Computed values

## oxygen vacancy near the SiO2/Si(111) interface, at a depth of 3.8 Å in amorphous SiO2 from interface 2, 2-fold coordinated by Si
TASK results
remark: one site in one model; shallow levels aren't counted
stable charge across the gap of Si: 0.00 e

## O vacancy with added 2 H near the interface of Si4O5N2 on Si(001), 0.3 Å deep in a-Si4O5N2, measured from interface 1
HISS results
remark: one site in one model; shallow levels aren't counted
stable charge across the gap of Si: 0.00 e